PBEsol run on Q³ α-cristobalite SiO₂(101) surface (4.9 SiOH nm⁻²), band of the antisymmetric Si-O stretch of O bonded to two Si (one mode per cell) at the reacting site after the step O-SiH3* + H2O → O-SiH2(OH)* + H2 (earlier: SiH3(NiPr2) binds at O-H and loses NiPr2 as HNiPr2), 1.6 nm² cell (remark: the product may have lower forms) finished: ⟨d⟩ of the stretching bonds = 1.622 angstrom
PBEsol run on β-Si₃N₄(0001) with 6.0 NH₂/nm² and 6.0 NH/nm², band of the Si-H stretch of SiH3 bonded to N (2 modes per cell) at the reacting site after the step N-H* + SiH3(NiPr2) → N-SiH3* + HNiPr2, 1.5 nm² cell (remark: the product may have lower forms) finished: ⟨d⟩ of the stretching bonds = 1.503 angstrom